Calculated properties

Q: What does GW (G0W0@PBE) give for purple plague (AuAl2) (Fm-3m)?
A: The calculated bandgap energy is 0.0 eV.
In experiments on it, the band gap is 0 eV (a metal, no gap).